First-principles data

La5Nb2O12 (space group C2/m) by r²SCAN → O 2p electron count per atom (filled states) 4.8, O 2p-band center vs. VBM (occupied states) -3.99 eV
Y3In3PaSe8 (space group R-3m) by r2SCAN+rVV10 → m_e* 4.20 m0
hurlbutite (CaBe2(PO4)2) by r²SCAN → bulk elastic modulus 93 GPa
BaAuZn11 (space group C2/m) by r²SCAN → unscreened plasma energy of the conduction electrons 5.32 eV, smallest eigenvalue of the unscreened plasma frequency tensor 4.13 eV, lowest-energy plasmon 11.27 eV, localized surface plasmon resonance quality factor −ε_1/ε_2 at 633 nm 0.66, solar absorptance of an opaque sample 25 %, luminous transmittance T_lum for a 10 nm thin film 15 %